Simulation summary

AM05 run on HfCo2Si2 (space group I4/mmm) finished: E_form = -0.86 eV/atom
WC run on Ag2CaTe2 (space group P-3m1) finished: E_form = -0.61 eV/atom
r2SCAN+rVV10 run on TiHf2S4Se2 (space group Cm) finished: E_form = -1.67 eV/atom
LDA run on ordered Sr0.25Ca0.75S (space group P4/mmm) (remark: doubtful: it includes the strain energy of another functional's geometry) finished: E_form = -2.30 eV/atom